DFT results

Bi2Ti4O11 (C2/m), As substituting for Bi, 1 in 6 by DFT-HSE06 => theoretical width of the largest electronic gap close to E<sub>F</sub> 3.590 eV, theoretical energy gap between occupied and unoccupied states 3.590 eV [expt.: undoped Bi2Ti4O11 (monoclinic, C2/c): optical gap 3.24 eV (powder, UV-Vis diffuse reflectance)]
MgLu2TiO6 (R-3), (11-20) surface, 10.9 Å film by HISS (remark: doubtful: it includes the strain energy of another functional's geometry) => E<sub>surf</sub> 1.23 J/m²
Ca<sub>5</sub>Pd<sub>2</sub> intermetallic (C2/c), (001) surface plane, film thickness 7.6 Å by DFT-PBEsol => E<sub>surf</sub> 0.77 J/m²
cadmium mercury magnesium oxide (CdHgMgO<sub>3</sub>) (Cc) by MS0 (remark: doubtful: it includes the strain energy of another functional's geometry) => formation energy from the elements -1.36 eV atom⁻¹
GeSi7 (R3m), neutral Ge vacancy (site 1 of 2), 48-atom cell, Ge-rich by DFT (LDA) (remark: doubtful: it includes the strain energy of another functional's geometry) => formation energy E<sub>f</sub> 3.68 eV
BaCu2P2 (I4/mmm) by MACE-MPA-0 (machine-learned potential) => lowest Γ-point phonon frequency excluding acoustic modes (imaginary reported as negative) 20.45 cm⁻¹
BaSr<sub>2</sub>Mg intermetallic (C2/m), substitutional cadmium on the magnesium site, substituted fraction x = 1/8 by DFT-HSE06 => D(E) averaged from about 0.4 eV below to about 0.4 eV above E<sub>F</sub> 0.915 states/eV per atom
Ti<sub>12</sub>InSn<sub>3</sub> intermetallic (Pmmm) by DFT-PBEsol => D(E) averaged from about 0.4 eV below to about 0.4 eV above E<sub>F</sub> 1.480 states/eV per atom
CrSbSe<sub>3</sub> (chromium antimony triselenide) (Pnma), substitutional titanium on the chromium site, substituted fraction x = 1/8 by DFT-r2SCAN => substitution energy E<sub>sub</sub> -0.99 eV
C<sub>3</sub>Ge<sub>5</sub>Si<sub>4</sub>Sn<sub>4</sub> (P1), substitutional bismuth on the germanium site (site 1 of 5), substituted fraction x = 1/10 by HSE12s => D(E) averaged from about 0.4 eV below to about 0.4 eV above E<sub>F</sub> 0.098 states/eV per atom
NbRu<sub>3</sub>Al<sub>2</sub> intermetallic (P4/mmm), neutral niobium vacancy, 24-atom simulation cell by vdW-DF2 (remark: doubtful) => D(E) averaged from about 0.4 eV below to about 0.4 eV above E<sub>F</sub> 0.723 states/eV per atom
ordered Ba<sub>0.75</sub>Ca<sub>0.25</sub>O (Pm-3m) by SevenNet-0 (machine-learned potential) => atomic volume 20.4 Å^3/atom